{"compound": "chalcopyrite CuGaSe2", "space_group": "I-42d", "system": "Mo substituting for Ga, 12.5% Mo", "method": "PBEsol+DMFT", "largest persistent d-electron local moment in the paramagnet [μB]": 1.059, "max. instantaneous d moment [μB]": 1.820}
{"compound": "intermetallic Ir10CoNi", "space_group": "Cm", "method": "PBEsol+DMFT", "largest persistent d-electron local moment in the paramagnet [μB]": 0.621, "max. instantaneous d moment [μB]": 1.597, "effective mass enhancement": 1.223}
{"compound": "orthorhombic calcium zirconium oxide", "space_group": "Pnma", "system": "Ti substitutional on Ca (TiCa), sublattice concentration 1/8", "method": "PBEsol+DMFT", "largest persistent d-electron local moment in the paramagnet [μB]": 1.905, "max. instantaneous d moment [μB]": 2.025}
{"compound": "Ti3Ru", "space_group": "Fm-3m", "system": "(110) surface, 8.8 Å film", "method": "PBEsol+DMFT", "largest persistent d-electron local moment in the paramagnet [μB]": 0.823, "max. instantaneous d moment [μB]": 1.847, "effective mass enhancement": 1.425}
{"compound": "Co3PtPd2", "space_group": "P3m1", "method": "PBEsol+DMFT", "largest persistent d-electron local moment in the paramagnet [μB]": 1.785, "max. instantaneous d moment [μB]": 1.960}
{"compound": "sigma-nickel(II) pyrophosphate(0 1 0) slab", "space_group": "P2_1/c", "system": "slab thickness = 14.7 Å", "method": "PBEsol+DMFT", "remark": "not the ground state", "largest persistent d-electron local moment in the paramagnet [μB]": 1.915, "max. instantaneous d moment [μB]": 1.937}
{"compound": "Mn6AlGa2B6 (manganese aluminum gallium boride)", "space_group": "C2/m", "method": "PBEsol+DMFT", "largest persistent d-electron local moment in the paramagnet [μB]": 0.533, "max. instantaneous d moment [μB]": 1.919, "effective mass enhancement": 1.669}
{"compound": "Ba3FeN3", "space_group": "P63/m", "system": "P substituting for N, 1 in 12", "method": "PBEsol+DMFT", "largest persistent d-electron local moment in the paramagnet [μB]": 2.244, "max. instantaneous d moment [μB]": 2.586}
{"compound": "NaTl2CrCl6 (sodium thallium chromium chloride)", "space_group": "P-3m1", "system": "(10-10) facet, slab thickness = 6.0 Å", "method": "PBEsol+DMFT", "largest persistent d-electron local moment in the paramagnet [μB]": 3.055, "max. instantaneous d moment [μB]": 3.213}
{"compound": "fcc nickel", "system": "substitutional Sc dopant (ScNi), sublattice concentration 1/27", "method": "PBEsol+DMFT", "largest persistent d-electron local moment in the paramagnet [μB]": 0.308, "max. instantaneous d moment [μB]": 1.040}
{"compound": "intermetallic CrPt6In", "space_group": "P4/mmm", "method": "PBEsol+DMFT", "largest persistent d-electron local moment in the paramagnet [μB]": 3.469, "max. instantaneous d moment [μB]": 3.727}
{"compound": "intermetallic MnCo2Ga3", "space_group": "P4/mmm", "method": "PBEsol+DMFT", "largest persistent d-electron local moment in the paramagnet [μB]": 2.365, "max. instantaneous d moment [μB]": 2.849}
{"compound": "layered perovskite potassium tetrafluoronickelate", "method": "PBEsol+DMFT", "remark": "not the ground state", "largest persistent d-electron local moment in the paramagnet [μB]": 1.931, "max. instantaneous d moment [μB]": 1.948}
{"compound": "intermetallic Ti2MoMn3(1 1 0) slab", "space_group": "P4/mmm", "system": "slab thickness = 6.2 Å", "method": "PBEsol+DMFT", "largest persistent d-electron local moment in the paramagnet [μB]": 1.568, "max. instantaneous d moment [μB]": 2.462, "effective mass enhancement": 2.004}
{"compound": "Hf2Zr2MoC5 (hafnium zirconium molybdenum carbide)", "space_group": "R3m", "system": "neutral Zr vacancy defect (VZr) (site 2 of 2), calculated in a cell of 30 atoms", "method": "PBEsol+DMFT", "largest persistent d-electron local moment in the paramagnet [μB]": 0.130, "max. instantaneous d moment [μB]": 1.740}
{"compound": "N2SiTi4", "space_group": "Cmcm", "method": "PBEsol+DMFT", "largest persistent d-electron local moment in the paramagnet [μB]": 0.114, "max. instantaneous d moment [μB]": 1.553}
{"compound": "O8SiSn6", "space_group": "F-43m", "system": "Mn substitutional on Sn (MnSn), doped with 8.33% manganese", "method": "PBEsol+DMFT", "largest persistent d-electron local moment in the paramagnet [μB]": 4.841, "max. instantaneous d moment [μB]": 4.857}
{"compound": "Al2CoCuRh2Ti2", "space_group": "P-4m2", "system": "Ga substitutional on Al (GaAl), sublattice concentration 1/8", "method": "PBEsol+DMFT", "largest persistent d-electron local moment in the paramagnet [μB]": 0.677, "max. instantaneous d moment [μB]": 1.570}
{"compound": "alpha-B2CuO6Sr2", "system": "neutral O vacancy defect (VO) (site 2 of 3), calculated in a cell of 44 atoms", "method": "PBEsol+DMFT", "largest persistent d-electron local moment in the paramagnet [μB]": 0.861, "max. instantaneous d moment [μB]": 0.949}
{"compound": "CN2Nb2Ti", "space_group": "I4/mmm", "method": "PBEsol+DMFT", "largest persistent d-electron local moment in the paramagnet [μB]": 0.093, "max. instantaneous d moment [μB]": 1.609, "effective mass enhancement": 1.107}
{"compound": "KMnSbI6", "space_group": "P312", "system": "(11-20) surface, 11.3 Å film", "method": "PBEsol+DMFT", "largest persistent d-electron local moment in the paramagnet [μB]": 4.869, "max. instantaneous d moment [μB]": 4.882}
{"compound": "intermetallic La2Pd2Cu", "space_group": "Immm", "method": "PBEsol+DMFT", "largest persistent d-electron local moment in the paramagnet [μB]": 0.006, "max. instantaneous d moment [μB]": 0.741, "effective mass enhancement": 1.006}
{"compound": "intermetallic Mn2Ga2Sn", "system": "film with its surfaces parallel to the (0001) planes, with a thickness of about 15 Å, orientation given in the ordered crystal's own axes", "method": "PBEsol+DMFT", "largest persistent d-electron local moment in the paramagnet [μB]": 2.818, "max. instantaneous d moment [μB]": 3.141}
{"compound": "intermetallic FeIr3", "space_group": "P4/mmm", "system": "Be substitutional on Fe (BeFe), sublattice concentration 1/8", "method": "PBEsol+DMFT", "largest persistent d-electron local moment in the paramagnet [μB]": 1.098, "max. instantaneous d moment [μB]": 2.129}
{"compound": "intermetallic VIn2Ga2", "space_group": "Fmmm", "method": "PBEsol+DMFT", "largest persistent d-electron local moment in the paramagnet [μB]": 0.666, "max. instantaneous d moment [μB]": 1.947, "effective mass enhancement": 1.479}
{"compound": "D019 WIr3", "space_group": "P63/mmc", "system": "Fe substituting for W, 1 in 6", "method": "PBEsol+DMFT", "largest persistent d-electron local moment in the paramagnet [μB]": 2.672, "max. instantaneous d moment [μB]": 2.869}
{"compound": "TiCo2Ni", "space_group": "P4/mmm", "system": "neutral Ni vacancy, 32-atom cell", "method": "PBEsol+DMFT", "largest persistent d-electron local moment in the paramagnet [μB]": 0.572, "max. instantaneous d moment [μB]": 1.620}
{"compound": "As2FeP2Si4", "space_group": "P1", "method": "PBEsol+DMFT", "largest persistent d-electron local moment in the paramagnet [μB]": 0.000, "max. instantaneous d moment [μB]": 1.529}
{"compound": "AuIn2", "space_group": "Fm-3m", "system": "Ti substituting for In, 25% Ti", "method": "PBEsol+DMFT", "largest persistent d-electron local moment in the paramagnet [μB]": 0.367, "max. instantaneous d moment [μB]": 1.701}
{"compound": "intermetallic Mn2FeAl3(1 0 1) slab", "space_group": "P4/mmm", "system": "slab thickness = 10.8 Å", "method": "PBEsol+DMFT", "largest persistent d-electron local moment in the paramagnet [μB]": 3.599, "max. instantaneous d moment [μB]": 3.727}
{"compound": "intermetallic FeCo5", "system": "film with its surfaces parallel to the (010) planes, thickness ≈ 10 Å, Pt substituted for the outermost Co", "method": "PBEsol+DMFT", "largest persistent d-electron local moment in the paramagnet [μB]": 2.310, "max. instantaneous d moment [μB]": 2.626}
{"compound": "CoAlSi (cobalt aluminum silicide)", "space_group": "F-43m", "system": "Ga substitutional on Co (GaCo), sublattice concentration 1/8", "method": "PBEsol+DMFT", "largest persistent d-electron local moment in the paramagnet [μB]": 0.095, "max. instantaneous d moment [μB]": 1.287}